Task: estimate the DFT (r2SCAN) result for Chevrel-phase MnMo6Se8 (space group R-3).
Answer: Mo quadrupolar coupling magnitude 1.45 MHz and highest pure quadrupole resonance frequency of molybdenum 0.421 MHz

Q: What does DFT (r2SCAN) give for Sc2CuGa9 (space group P4/mmm)?
A: The mean net atomic charge of Sc from Bader analysis is 1.41 e, the mean net atomic charge of Cu from Bader analysis is -0.07 e and the mean net atomic charge of Ga from Bader analysis is -0.31 e.

Q: What does DFT (r2SCAN) give for Ni3As2 (space group Ibam)?
A: The lightness (L*) is 81, the CIE a* is -1, the CIELAB b* is 1 and the CIELAB chroma C* is 2.

Q: What does r2SCAN with spin–orbit coupling give for Na2TlSbS4 (space group P-42_1c)?
A: The valence-band spin-splitting energy is 11 meV and the magnitude of the conduction-band spin splitting is 82 meV.

Task: estimate the DFT (r2SCAN) result for AlTi7N8 (space group Fm-3m).
Answer: Al 3p partial density of states at the Fermi level per eV per Al atom 0.004, Ti 3d partial density of states at the Fermi level per eV per Ti atom 0.81 and N 2p partial density of states at the Fermi level per eV per N atom 0.11

Task: estimate the DFT (r2SCAN) result for KTl2Np3O12 (space group R-3m).
Answer: NN Np–O separation 1.82 Å, NN Tl–O separation 2.77 Å and NN K–O separation 2.93 Å

Task: estimate the r2SCAN+U result for Na2Ni(SeO4)2 (space group P-1).
Answer: magnetic moment per atom 0.2 Bohr magnetons per atom

Q: What does DFT (r2SCAN) give for ScPd2In7 (space group I4/mmm)?
A: The ε′(633 nm) is -11 and the optical dielectric constant (imaginary part, 633 nm) is 28.